Calculated properties

a peroxide O-O dimer (self-trapped holes, defect charge +2) in amorphous In-Ga-O (2:1 In:Ga) (averaged over sites at the valence band maximum, Fermi level at the CBM, relative to the defect-free film) was studied in HISS (remark: a learned potential made the glass; not checked against measurements, and a related check on crystals missed), where its formation energy at charge +2 equals 3.46 eV.
Within optB88-vdW//PBE0-D3(BJ), the gas-phase reaction Al(hfac)Cl2 → Al(CF3)Cl2 + CF3C(O)CHCO (hfac: hexafluoroacetylacetonate) (remark: not checked against measurements) is found to have a ΔH_298K of reaction of 328.4 kJ mol⁻¹.
Within DFT-r2SCAN, a Zn atom (bonded to 4 O; 2.19 Å from the defect) at an O vacancy holding two H (charge +2; as one H on metal and a hydroxyl; the missing O was bonded to 2 In and 2 Zn; nearest metals In at 2.0 Å, In at 2.2 Å, Zn at 2.2 Å, Zn at 2.3 Å and Ga at 3.4 Å) in InGaZnO4 in a low-density amorphous state at 5.24 g/cm³ (remark: not checked against measurements; a learned potential made the glass; without the cell's charged background, about 0.2 eV higher per unit of positive charge; with the core hole its sign may differ) is found to have a Zn 1s binding energy shift in the initial-state approximation, relative to the Zn mean in the pristine film of 0.31 eV and an initial-state zinc 1s core-electron binding energy minus that of the same atom without the defect of 0.38 eV.
Within r2SCAN ΔSCF on r2SCAN+rVV10 geometries, a surface O atom (bonded to Si, and to W of the adsorbate; 0.4 Å below the adsorbate-free surface's top heavy atom) beside the adsorbed product of the step O-W(NtBu)2(NMe2)* + H2O → O-W(NtBu)2(OH)* + HNMe2 (earlier: W(NtBu)2(NMe2)2 binds at O-H and loses NMe2 as HNMe2) on (101) surface of α-cristobalite SiO2 with a single-silanol density of 4.9 nm⁻² (adsorbed at an areal density of 0.61/nm²) (remark: its lab check passed, but had no case like this; the product may have lower forms) is found to have an O 1s BE (vs. E_vac of the adsorbate-free surface, one-point calibration to experiment) of 537.12 eV, a XPS chemical shift of O 1s from the substrate component of -0.86 eV, a ΔBE_initial(O 1s) vs. substrate peak of -0.04 eV and an O 1s core-level shift from the substrate line (final-state part only) of -0.82 eV.
Within r2SCAN + a Boltzmann size-effect model, hexagonal WAl5 [P6_322, #182] (monocrystalline with (10-10) top facet, current flow in the plane of that facet and normal to [-12-10], zero surface specularity) (remark: not checked against measurements; its bulk resistivity comes from a calculation that missed its lab check) is found to have an electrical resistivity as a 5 nm thin film at 295 K of 45.7 μΩ·cm, an electrical resistivity as a 10 nm thin film at 295 K of 30.6 μΩ·cm and an electrical resistivity as a 20 nm thin film at 295 K of 22.0 μΩ·cm.
the Hf_Ti point defect 4.2 Å beneath the Al-terminated (110) surface of γ-TiAl (4-atom cell indexing) was studied in r2SCAN+rVV10 on rescaled rev-vdW-DF2 geometries (remark: the same calculation in rev-vdW-DF2 missed its lab check on pure metals; the slab may have a lower magnetic state), where its energy to replace one titanium atom with hafnium using the elemental solids as reservoirs equals 0.25 eV.
the gas-phase dissociative ionization e⁻ + CHClI2 → CHI2 + Cl⁺ + 2 e⁻ was studied in PBE0-D3(BJ)//ωB97X-D3(BJ), where its thermochemical reaction threshold ΔE(0 K) equals 16.03 eV.
Within ωB97M-V//PBE0-D3(BJ), the gas-phase reaction VF → V + F (remark: a ground state's spin is unsure) is found to have a bond-breaking enthalpy at 298 K of 541.1 kJ mol⁻¹, a reaction Gibbs energy, ΔrG, at T = 298 K and p = 1 bar of 512 kJ mol⁻¹, a reaction Gibbs energy, ΔrG, at T = 500 K and p = 1 bar of 491 kJ mol⁻¹ and a reaction Gibbs energy, ΔrG, at T = 700 K and p = 1 bar of 470 kJ mol⁻¹.